Simulation summary

| Compound | Case | Functional | Remark | Result |
|---|---|---|---|---|
| Ga-on-Si substitutional defect near the amorphous SiO2/amorphous InGaZnO4 heterointerface | within a-SiO2, 1.8 Å beyond interface 2, first shell of 4 O | HSE06 | one site in one model | total spin moment in charge state +1 0.00 μ_B; shortest bond distance from the Ga atom, to a neighbouring O, charge state +1 1.737 Å; q_IAO(Ga), charge state +1 1.24 e |
| near-interface O vacancy in Al2SiO5/GaN(0001) | interface 2: N-polar GaN (000-1) vs. amorphous Al2SiO5, site 1.1 Å inside the Al2SiO5, bonded to 2 Al + 1 Si | HSE06 | one site in one model | total spin moment in charge state 0 0.00 μ_B; shortest Si-Al distance across the vacancy in charge state 0 2.66 Å |
| interstitial O near the Si(001)/Al2O3 interface | interface 2, Al2O3 against the lower (001) face of Si, 1.9 Å into the Si, bonded to 2 Si when charged 0, to 2 Si when charged -2 | HSE06 | one site in one model | total spin moment in charge state 0 0.00 μ_B; shortest bond distance from the O atom, to a neighbouring Si, charge state 0 1.629 Å; q_IAO(O), charge state 0 -0.90 e |
| N-on-O substitutional defect near the amorphous HfO2/amorphous InGa3Zn2O8 heterointerface | at a depth of 2.3 Å in amorphous InGa3Zn2O8 from interface 1, with 2 Ga and 1 In nearest neighbors | HSE06 | one site in one model | total spin moment in charge state +1 0.00 μ_B; shortest bond distance from the N atom, to a neighbouring O, charge state +1 1.479 Å; q_IAO(N), charge state +1 -0.65 e |
| H-decorated Pt_Si near the (001) Si–SiO2 interface | 3.6 angstroms inside the silicon from interface 1 | HSE06 | one site in one model | total spin moment in charge state 0 1 μ_B; Hirshfeld spin moment of the Pt atom carrying the most spin, charge state 0 0.25 μ_B |
| single O2 molecule on suspended graphene with a two-atom vacancy surrounded by 4 N dopants substituting the rim carbons | physisorbed configuration | rev-vdW-DF2 on r²SCAN+rVV10 geometries | the molecule can also react with the sheet | total magnetic moment μ_tot (spin contribution) 2 μ_B |